DFT results

Mn2PdO6 in C2/m, at 600 K
functional: r2SCAN+U+rVV10
median free path (heat carriers): 41 nm
median speed (heat carriers): 4.5 km/s
median lifetime (heat carriers): 8.9 ps

Pb2CuB2O6 in P21/c, no. 14, evaluated at temperature T = 300 K
functional: r2SCAN
median free path (heat carriers): 18 nm
median speed (heat carriers): 1.7 km/s
median lifetime (heat carriers): 9.7 ps

Zn2SiS4 in I-42m, at 600 K
functional: r2SCAN
median free path (heat carriers): 78 nm
median speed (heat carriers): 2.9 km/s
median lifetime (heat carriers): 21 ps

cubic nickel(II) oxide, evaluated at temperature T = 600 K
functional: r2SCAN+U
median free path (heat carriers): 44 nm
median speed (heat carriers): 3.7 km/s
median lifetime (heat carriers): 11 ps

Sr2PdIrO6 (strontium palladium iridium oxide) in C2/m, no. 12, evaluated at temperature T = 600 K
functional: r2SCAN
median free path (heat carriers): 17 nm
median speed (heat carriers): 2.8 km/s
median lifetime (heat carriers): 6.1 ps

ZnNiGaO4 (zinc nickel gallium oxide) in C2/c, no. 15, evaluated at temperature T = 600 K
functional: r2SCAN+U
median free path (heat carriers): 64 nm
median speed (heat carriers): 3.9 km/s
median lifetime (heat carriers): 15 ps

2H-molybdenum disulphide in P63/mmc, no. 194, evaluated at temperature T = 600 K
functional: r2SCAN+rVV10
median free path (heat carriers): 74 nm
median speed (heat carriers): 3.7 km/s
median lifetime (heat carriers): 15 ps

Li3VO4 in Pmn21, at 300 K
functional: r2SCAN
median free path (heat carriers): 45 nm
median speed (heat carriers): 3.5 km/s
median lifetime (heat carriers): 12 ps

Zn3BeO4 in Pmn21, at 300 K
functional: r2SCAN
median free path (heat carriers): 130 nm
median speed (heat carriers): 3.1 km/s
median lifetime (heat carriers): 35 ps

Ti4CN3 in Pm-3m, no. 221, evaluated at temperature T = 300 K
functional: r2SCAN
median free path (heat carriers): 190 nm
median speed (heat carriers): 5.4 km/s
median lifetime (heat carriers): 22 ps

Ag3CuIn4Te8 (silver copper indium telluride) in P-4, no. 81, evaluated at temperature T = 300 K
functional: r2SCAN+rVV10
median free path (heat carriers): 84 nm
median speed (heat carriers): 1.5 km/s
median lifetime (heat carriers): 61 ps

Mn2VSbO6 in P21/c, at 600 K
functional: r2SCAN+U
median free path (heat carriers): 14 nm
median speed (heat carriers): 3.4 km/s
median lifetime (heat carriers): 3.5 ps

BaZnCl4 (barium zinc chloride) in Pbcn, no. 60, evaluated at temperature T = 300 K
functional: r2SCAN+rVV10
median free path (heat carriers): 8.5 nm
median speed (heat carriers): 1.5 km/s
median lifetime (heat carriers): 4.9 ps

Cu2InAlS4 (copper indium aluminum sulfide) in I-4, no. 82, evaluated at temperature T = 300 K
functional: r2SCAN
median free path (heat carriers): 170 nm
median speed (heat carriers): 2.6 km/s
median lifetime (heat carriers): 54 ps

ullmannite-type IrBiS, evaluated at temperature T = 600 K
functional: r2SCAN
median free path (heat carriers): 73 nm
median speed (heat carriers): 2.1 km/s
median lifetime (heat carriers): 29 ps

ordered Ga0.5Al0.5Te in P-6m2, no. 187, evaluated at temperature T = 600 K
functional: r2SCAN+rVV10
median free path (heat carriers): 45 nm
median speed (heat carriers): 1.8 km/s
median lifetime (heat carriers): 21 ps